DFT results

| Compound | Symmetry | Case | Functional | Remark | Result |
|---|---|---|---|---|---|
| La2NiGa6 | Fm-3m | (111) surface, 10.2 Å film | HSE06 | doubtful: it includes the strain energy of another functional's geometry | γ_surf 1.21 J m-2 |
| orthorhombic PdNb₅TiTa | No. 71 | - | r2SCAN | - | average DOS within approximately ±0.4 eV of the Fermi level 1.213 states/eV per atom; mixing energy relative to Ta₂Nb₅Pd and Ti₂Nb₅Pd in the I4/mmm structure 0.619 meV per atom |